{"compound": "YLaSb₂Te₂", "space_group": "No. 99", "system": "element: Sb", "method": "r2SCAN+rVV10 with spin-orbit coupling", "main component Vzz of the antimony EFG tensor [10²¹ V/m²]": -43.43, "field-gradient asymmetry (Vxx − Vyy)/Vzz at the Sb nucleus": 0.01, "nuclear quadrupole coupling constant (NQCC) of ¹²¹Sb [MHz]": 570.3, "highest ¹²¹Sb NQR frequency [MHz]": 171.1}